Computed values

HSE12s+SOC run on BaLuP2O8 (P-3m1), at 2 GPa finished: electronic density of states near the Fermi level (within about 0.4 eV) = 0.587 states/eV per atom
hybrid DFT (HSE06) run on CoNi2Ag3Sn6 (No. 6), on the lattice of CoNi2Ag3Al6 finished: electronic density of states near the Fermi level (within about 0.4 eV) = 0.325 states/eV per atom
PBEsol+SOC run on UB2C (No. 166) (remark: doubtful) finished: electronic density of states near the Fermi level (within about 0.4 eV) = 1.065 states/eV per atom, maximum site-projected spin moment = 1.260 μB, highest atom-resolved orbital moment mL in absolute value = 1.021 μB
DFT (r2SCAN) run on SrCaIr3Rh (No. 166), R-3m order with 25% unlike pairs finished: electronic density of states near the Fermi level (within about 0.4 eV) = 0.898 states/eV per atom, energy relative to the R3m ordering = -8.322 meV per atom
DFT-PBEsol run on Ti5Co2 (C2/c), +2% uniaxial strain along [010] (remark: doubtful: the average over energy may be far from the value at the Fermi level itself, and can even change the other way) finished: electronic density of states near the Fermi level (within about 0.4 eV) = 1.136 states/eV per atom
DFT-PBEsol run on Pt5Cu7 (No. 65) finished: electronic density of states near the Fermi level (within about 0.4 eV) = 0.634 states/eV per atom, Hill-averaged shear modulus GH = 58.69 GPa, VRH Young's modulus = 161.3 GPa, VRH Poisson's ratio = 0.374, polycrystalline P-wave velocity = 4.410 km s⁻¹, transverse elastic wave velocity in the polycrystal = 1.976 km s⁻¹
HISS run on Nb4Se3S5 (No. 8), Cm order with 58% unlike pairs finished: electronic density of states near the Fermi level (within about 0.4 eV) = 0.412 states/eV per atom
optB88-vdW run on Mg2Hg2Zn3CuS8 (No. 6), on the lattice of Mg2Hg2Zn3CdS8 finished: electronic density of states near the Fermi level (within about 0.4 eV) = 0.320 states/eV per atom
DFT-PBEsol run on Mn3S2Te (No. 186), on the lattice of Mg3S2Te finished: electronic density of states near the Fermi level (within about 0.4 eV) = 0.607 states/eV per atom, spin polarization near EF = -77.51 %, maximum site-projected spin moment = 4.199 μB
MS-PBEl run on Ti3RuCoCu (No. 99) finished: electronic density of states near the Fermi level (within about 0.4 eV) = 0.853 states/eV per atom
DFT-PBEsol run on Ni9ZnSb2 (P4/mmm) finished: electronic density of states near the Fermi level (within about 0.4 eV) = 0.827 states/eV per atom, spin polarization near EF = -7.16 %, maximum site-projected spin moment = 0.179 μB
DFT (LDA) run on CoNi4Si10 (C2/m), -3% uniaxial strain along [001] finished: electronic density of states near the Fermi level (within about 0.4 eV) = 0.236 states/eV per atom
hybrid DFT (HSE06) run on Sc3Hf3MnTeSe (No. 174), spins ferromagnetic finished: electronic density of states near the Fermi level (within about 0.4 eV) = 0.509 states/eV per atom, spin polarization near EF = -4.75 %, maximum site-projected spin moment = 2.900 μB
hybrid DFT (HSE06) run on CaLaY2Te4 (No. 10) finished: electronic density of states near the Fermi level (within about 0.4 eV) = 0.445 states/eV per atom
EV93 run on V2GaS4 (No. 141) finished: electronic density of states near the Fermi level (within about 0.4 eV) = 0.561 states/eV per atom, maximum site-projected spin moment = 1.995 μB
BEEF-vdW run on Sn2AsP (No. 38) finished: electronic density of states near the Fermi level (within about 0.4 eV) = 0.277 states/eV per atom
DFT-PBEsol run on Cr3Hf2Ta3C8 (No. 10), +1.5% uniaxial strain along [001] (remark: doubtful) finished: electronic density of states near the Fermi level (within about 0.4 eV) = 0.499 states/eV per atom, spin polarization near EF = 32.07 %, E_strained − E_unstrained = 3.148 meV per atom
optPBE-vdW run on Ti6C3N2 (No. 12), -2% biaxial strain in the (010) plane finished: electronic density of states near the Fermi level (within about 0.4 eV) = 0.363 states/eV per atom, E_strained − E_unstrained = 13.53 meV per atom, mean in-plane stress σ∥ (positive = tensile) = -10.04 GPa
r2SCAN-L run on AgCuAuI2Br2 (No. 5) finished: electronic density of states near the Fermi level (within about 0.4 eV) = 0.865 states/eV per atom
hybrid DFT (HSE06) run on NTe (No. 187) finished: electronic density of states near the Fermi level (within about 0.4 eV) = 0.410 states/eV per atom
DFT (r2SCAN) run on MnNi2In3 (P4/mmm), at 4.5 GPa finished: electronic density of states near the Fermi level (within about 0.4 eV) = 0.460 states/eV per atom, maximum site-projected spin moment = 3.696 μB
AM05 run on BaSnCuSe3 (P21/m), +2% biaxial strain in the (010) plane finished: electronic density of states near the Fermi level (within about 0.4 eV) = 0.482 states/eV per atom
PBEsol+SOC run on Co3PtPdNi7 (No. 47) finished: electronic density of states near the Fermi level (within about 0.4 eV) = 1.404 states/eV per atom, maximum site-projected spin moment = 1.717 μB, highest atom-resolved orbital moment mL in absolute value = 0.105 μB
DFT (r2SCAN) run on Sr2Mg2SiGe (No. 99) finished: electronic density of states near the Fermi level (within about 0.4 eV) = 0.081 states/eV per atom